Computed values

PBEsol run on Pt6Mn5Fe in C2/m (remark: not the ground state) finished: lattice constant a = 9.144 Å, lattice constant b = 5.523 Å, lattice constant c = 8.101 Å, density = 14.59 g/cm³, mean distance to the nearest neighbour = 2.630 Å, β of the conventional cell = 123.4 °
r2SCAN run on epsilon-Fe, uniaxial strain ∥ [1-100]: +1% finished: lattice constant a = 2.450 Å, lattice constant c = 3.838 Å, density = 9.352 g/cm³, mean distance to the nearest neighbour = 2.381 Å, shortest distance from Fe to its first shell of neighbours = 2.381 Å, longest distance from Fe to its first shell of neighbours = 2.450 Å [expt.: unstrained Fe (α bcc, Im-3m): density = 7.9 g/cm³]
r2SCAN run on CdPb6S7 in I4/mmm, (001)-plane biaxial strain: -1% finished: lattice constant a = 4.159 Å, lattice constant c = 41.40 Å, density = 7.327 g/cm³, mean distance to the nearest neighbour = 2.796 Å, shortest distance from Cd to its first shell of neighbours = 2.626 Å, longest distance from Cd to its first shell of neighbours = 2.941 Å
r2SCAN run on In5P3Sb2 in Imm2, (001)-plane biaxial strain: +4.5% finished: lattice constant a = 4.551 Å, lattice constant b = 22.86 Å, lattice constant c = 5.815 Å, density = 4.999 g/cm³, mean distance to the nearest neighbour = 2.636 Å, shortest distance from In to its first shell of neighbours = 2.590 Å
r2SCAN+D3(BJ) run on BrI2NbO in C2/m, (010)-plane biaxial strain: +1% finished: lattice constant a = 14.28 Å, lattice constant b = 3.847 Å, lattice constant c = 12.33 Å, density = 4.903 g/cm³, mean distance to the nearest neighbour = 2.377 Å, shortest distance from Nb to its first shell of neighbours = 1.928 Å
PBEsol run on FeMgPd6 in P4/mmm, (001)-plane biaxial strain: -2% finished: lattice constant a = 3.788 Å, lattice constant c = 7.918 Å, density = 10.50 g/cm³, mean distance to the nearest neighbour = 2.679 Å, shortest distance from Pd to its first shell of neighbours = 2.679 Å, longest distance from Pd to its first shell of neighbours = 2.787 Å
r2SCAN run on In2Nb3Zn in P4/mmm, at 12 gigapascals finished: lattice constant a = 2.862 Å, lattice constant c = 12.43 Å, density = 9.359 g/cm³, mean distance to the nearest neighbour = 2.794 Å, shortest distance from Zn to its first shell of neighbours = 2.726 Å, longest distance from Zn to its first shell of neighbours = 2.862 Å
r2SCAN run on HfSnO4 in P-4m2 finished: lattice constant a = 3.560 Å, lattice constant c = 5.324 Å, density = 8.889 g/cm³, mean distance to the nearest neighbour = 2.031 Å